{"formula": "bare θ-TaN(0001), ending in Ta", "case": "O atom (bonded to 3 Ta of the surface; one of 4 alike) of reacted RuO4 (split into Ru (on Ta) and 4 × O (on Ta)), adsorption density 1.12 nm⁻²", "xc": "r2SCAN+rVV10", "remark": "the surface is metastable, as it has a lower form; other products may be lower", "shortest O–Ta_surf bond distance [Å]": 2.03, "maximum O–Ta bond distance to the substrate [Å]": 2.06, "height z (z = 0 at the top heavy atom of the adsorbate-free surface) [Å]": 1.2}